Simulation summary

Q: What does phonons alone in PBEsol, at 300 K give for Bi₄Sb₃Te (space group No. 6)?
A: The electron MFP at 300 K is 5.14 nm.

Q: What does phonons alone in PBEsol, at 300 K give for Ti₃Al₃C (space group No. 227)?
A: The electron MFP at 300 K is 2.0 nm.

Q: What does phonons alone in PBEsol, at 300 K give for ScTi3N4 (space group Pm-3m)?
A: The electron MFP at 300 K is 4.9 nm.

Q: What does phonons alone in PBEsol, at 300 K give for ScCoNiSi₃ (space group No. 139)?
A: The electron MFP at 300 K is 4.9 nm.

Q: What does phonons alone in PBEsol, at 300 K give for Sc5GeS5 (space group C2/m)?
A: The electron MFP at 300 K is 12.9 nm.

Q: What does phonons alone in PBEsol, at 300 K give for HfNb3C4 (space group C2/m)?
A: The electron MFP at 300 K is 4.6 nm.

Q: What does the Boltzmann equation for a metal (on r2SCAN's electron-phonon coupling, with PBEsol's spin-orbit correction) give for FeSi-type RhSn?
A: The electron MFP at 300 K is 11.3 nm, the intrinsic (phonon-limited) resistivity ρ at 300 K is 51.31 μΩ-cm, the line resistivity at 8 nm linewidth and 300 K (square cross-section, r2SCAN with any spin-orbit coupling correction) is 112.8 μΩ-cm, the r2SCAN Drude scattering time τ of electrons at 300 K, including any SOC correction is 29.1 fs, the resistivity along the most resistive direction divided by that along the least resistive (r²SCAN, any spin-orbit correction included) is 1.00 and the phonon-limited resistivity at 300 K along the most conductive direction (r2SCAN, with any spin-orbit correction) is 51.31 μΩ-cm.

Q: What does phonons alone in PBEsol, at 300 K give for LuCuAs₂ (space group No. 129)?
A: The electron MFP at 300 K is 10.5 nm.

Task: estimate the phonons alone in r2SCAN, at 300 K result for Y₂MgAg₃ (space group No. 164).
Answer: electron MFP at 300 K 3.42 nm

Task: estimate the the Boltzmann equation for a metal (on r2SCAN's electron-phonon coupling, with PBEsol's spin-orbit correction) result for Ti2SnC MAX phase (space group P63/mmc).
Answer: electron MFP at 300 K 9.9 nm, intrinsic (phonon-limited) resistivity ρ at 300 K 14.30 μΩ-cm, line resistivity at 8 nm linewidth and 300 K (square cross-section, r2SCAN with any spin-orbit coupling correction) 20.7 μΩ-cm, r2SCAN Drude scattering time τ of electrons at 300 K, including any SOC correction 16.3 fs, resistivity along the most resistive direction divided by that along the least resistive (r²SCAN, any spin-orbit correction included) 2.66 and phonon-limited resistivity at 300 K along the most conductive direction (r2SCAN, with any spin-orbit correction) 11.32 μΩ-cm

Q: What does phonons alone in r2SCAN, at 300 K give for Sr₂PdGa₃ (space group No. 187)?
A: The electron MFP at 300 K is 4.63 nm and the ρ_ph(300 K) from r2SCAN with any SOC correction is 31.06 μΩ-cm.

Task: estimate the phonons alone in r2SCAN, at 300 K result for La₃MgO (space group No. 221).
Answer: electron MFP at 300 K 5.4 nm and intrinsic (phonon-limited) resistivity ρ at 300 K 26.01 μΩ-cm